Task: estimate the DFT (r2SCAN) result for lithium scandium oxide (I41/amd, tetragonal).
Answer: theoretical density 3.42 g cm⁻³ and formation energy with respect to competing phases -79 meV/atom

Task: estimate the DFT (r2SCAN) result for SrKSb2O6 (Fm-3m, cubic).
Answer: theoretical density 5.73 g cm⁻³, formation energy with respect to competing phases 101 meV/atom, atomization energy per atom 4.44 eV per atom and DOS at the Fermi level 0.07 per eV per atom

Task: estimate the r2SCAN+rVV10 result for LiSbP2Se6 (P-31c, trigonal).
Answer: theoretical density 4.41 g cm⁻³, formation energy with respect to competing phases -20 meV/atom and atomization energy per atom 3.18 eV per atom

Q: What does DFT (r2SCAN) give for Be5Ca (P6/mmm, hexagonal)?
A: The theoretical density is 1.99 g cm⁻³, the formation energy with respect to competing phases is 200 meV/atom, the atomization energy per atom is 3.41 eV per atom and the DOS at the Fermi level is 0.33 per eV per atom.